Crystal	Symmetry	Method	Remark	Formation enthalpy [eV atom⁻¹]
monoclinic Hf2CN	#6	SevenNet-l3i5 (machine-learned potential)	-	-1.46
SiSn	Pmm2	rSCAN	doubtful: it includes the strain energy of another functional's geometry	0.15
orthorhombic ZrHfO4	#26	PBE	-	-3.49
monoclinic Ge4SSe2Te	#8	PBEsol	-	-0.20